{"compound": "Mg3SnSe2Te2", "space_group": "Pmmm, No. 47", "system": "+0.75% uniaxial strain along [001]", "method": "r²SCAN", "lattice constant a [Å]": 4.092, "lattice constant b [Å]": 5.980, "lattice constant c [Å]": 8.314, "density [g/cm³]": 4.935, "mean distance to the nearest neighbour [Å]": 2.877, "shortest distance from Mg to its first shell of neighbours [Å]": 2.805}
{"compound": "TiMoAl4", "space_group": "Amm2, No. 38", "system": "+1% biaxial strain in the (010) plane", "method": "PBEsol", "lattice constant a [Å]": 3.992, "lattice constant b [Å]": 3.807, "lattice constant c [Å]": 12.12, "density [g/cm³]": 4.540, "mean distance to the nearest neighbour [Å]": 2.668, "shortest distance from Al to its first shell of neighbours [Å]": 2.649}